Simulation summary

We ran LAK with a full core hole on r2SCAN geometries on an O atom (neighbours Ga at 1.83 Å (which has 4 O), Zn at 1.91 Å (3 O), In at 2.14 Å (6 O)) in low-density amorphous structure of InGaZnO4 at 5.24 grams per cubic centimetre (non-defective cell, melt-quench realization 3, spectrum broadened by 1 eV, photon energies calibrated using the experimental ZnO peak) (remark: such values missed their lab check; a learned potential made the glass) and found that its photon energy at which the O K-edge absorption cross section first reaches 0.25 Mb is 532.12 eV, its intensity-weighted mean energy of the O K-edge absorption (528–548 eV) is 538.36 eV, its O K-edge XAS peak position (1st of 3 peaks) is 533.6 eV, its energy of the 2nd of 3 peaks in the O K-edge XANES is 538.5 eV and its oxygen K-edge NEXAFS peak position (3rd peak out of 3) is 541.7 eV.